DFT results

SrMg2Ag (space group Cmcm) was studied in PBE, where its net moment equals 0.00 μB per atom. Within r2SCAN+rVV10, LiLaPo$_{2}$ (space group P3m1, no. 156) is found to have a net moment of 0.00 μB per atom. scandium titanium nitride (ScTiN$_{2}$) (space group R$\bar{3}$m, no. 166) was studied in r2SCAN, where its least plasma energy over polarisations equals 5.62 eV, its share of sunlight that a flat surface absorbs equals 46 %, its plasmonic quality −ε1/ε2 at 633 nm equals 0.09, its reflectance at 633 nm equals 25 %, its transmittance of daylight through a film 10 nm thick equals 70 % and its contrast of the reflectance between polarisations at 633 nm equals 7 points. sodium zinc phosphide (NaZnP) (space group P4/nmm, no. 129) was studied in r2SCAN, where its electronic permittivity equals 7.85, its lowest optical vibration at Γ equals 117 cm⁻¹ and its highest vibration at Γ, with the longitudinal shift equals 321 cm⁻¹. cesium niobium molybdenum nitride (CsNbMoN$_{4}$) (space group F$\bar{4}$3m, no. 216) was studied in r2SCAN, where its density equals 3.83 g/cm³, its energy above competing phases equals 49 meV/atom and its cohesive energy equals 5.28 eV/atom. Within r2SCAN+rVV10, SrPbS2 (space group P4/mmm) is found to have a net moment of 0.00 μB per atom. α-Pt$_{2}$Si was studied in r2SCAN, where its logarithmic mean energy of the phonons that couple in r2SCAN equals 11.9 meV and its product of λ and the phonons' mean square energy equals 114 meV². Sn$_{2}$OClF (space group Cmme, no. 67) was studied in r2SCAN+rVV10, where its energy above competing phases equals 30 meV/atom. barium gold antimonide (BaAuSb) (space group P$\bar{6}$m2, no. 187) was studied in PBEsol, where its density equals 8.36 g/cm³ and its states at Fermi level equals 0.20 per eV per atom. Within r2SCAN+D4, NbO$_{2}$I (space group Pnma, no. 62) is found to have a calculated band gap of 1.14 eV. Within PBEsol, NaNbO2(OH)2 (space group Pc) is found to have a net moment of 0.00 μB per atom. Within r2SCAN, of the electrons alone, at long wavelengths, B$_{2}$SO$_{6}$ (space group I$\bar{4}$2d, no. 122) is found to have a refractive index of 1.643 and a birefringence of 0.019. Within HSE06, Cs$_{2}$AlBrF$_{4}$ (space group P4/mmm, no. 123) is found to have a calculated least direct gap of 5.74 eV. Within r2SCAN, of the electrons alone, at long wavelengths, Bi(BF$_{4}$)F$_{2}$ (space group Cm, no. 8) is found to have a birefringence of 0.091 and a refractive index of 1.556. BaRh4Sn12 (space group Im-3) was studied in r2SCAN, where its volume equals 24.9 Å³ per atom. BaBO$_{2}$(OH) (space group P2$_{1}$/c, no. 14) was studied in HSE06, where its calculated least direct gap equals 6.48 eV. LiTaOF$_{4}$ (space group I$\bar{4}$, no. 82) was studied in r2SCAN, where its volume equals 13.3 Å³ per atom. Within PBE, BaZnO2 (space group P3121) is found to have a net moment of 0.00 μB per atom. HfNiBe (space group P-6m2) (wavelength: 1064, thickness: 10) was studied in r2SCAN, from the optical spectrum, where its plasma energy of the free electrons equals 5.19 eV. Within r2SCAN+rVV10, from the optical spectrum, Li3Pt2Bi2 (space group P-4m2) is found to have a plasma energy of the free electrons of 6.00 eV. Within r2SCAN+rVV10, Ge$_{2}$BrF$_{3}$ (space group P$\bar{3}$m1, no. 164) is found to have a volume of 18.5 Å³ per atom. CaLaNSe (space group R3m, no. 160) was studied in r2SCAN, where its energy of formation equals -1.82 eV per atom. CaNiSn (space group Pnma) was studied in r2SCAN, where its volume equals 20.8 Å³ per atom. AgAu intermetallic (space group P4/nmm, no. 129) was studied in r2SCAN, where its energy of formation equals -0.04 eV per atom. As measured, Ag0.5Au0.5 (alloy, Fm-3m) has a formation enthalpy of -0.95 kcal/mol (solid solution). Within phonons alone in r2SCAN, at 300 K, Li2PdAu2 (space group R-3m) is found to have a mean free path of electrons at 300 K of 29.0 nm. lutetium zirconium fluoride (LuZrF$_{7}$) (space group P2$_{1}$, no. 4) was studied in HSE06, where its calculated band gap equals 8.38 eV. Ga3SbP2 (space group Cc) was studied in HSE06, where its volume equals 22.9 Å³ per atom. LaCoGe$_{2}$Si (space group I4mm, no. 107) was studied in r2SCAN, where its energy of formation equals -0.57 eV per atom. Within PBEsol, for the best-conducting or the mean polarisation, calcium nitride (Ca$_{2}$N) (space group P$\bar{3}$m1, no. 164) (wavelength: 633, thickness: 200) is found to have an energy of the lowest plasmon for the best-conducting or the mean polarisation of 1.33 eV and a photon energy at which transitions between bands give an ε2 of 1 for the best-conducting or the mean polarisation of 1.70 eV. Within r2SCAN, Cs2HfF6 (space group P-3m1) (remark: without LO-TO splitting) is found to have a top optical phonon of 581 cm⁻¹. barium hafnium zirconium oxide (Ba$_{2}$HfZrO$_{6}$) (space group P4/mmm, no. 123) was studied in r2SCAN, where its density equals 7.22 g/cm³, its energy above competing phases equals 0 meV/atom and its cohesive energy equals 6.94 eV/atom. Within r2SCAN, Na$_{3}$AsS$_{4}$ (space group Cmc2$_{1}$, no. 36) is found to have a density of 2.17 g/cm³, an energy above competing phases of 61 meV/atom and a cohesive energy of 3.10 eV/atom.